Simulation summary

| compound | symmetry | functional | DOS at EF with SOC [per eV per atom] |
|---|---|---|---|
| Mg₂Pd₃Sb₂ | R3m, no. 160 | r2SCAN meta-GGA | 0.39 |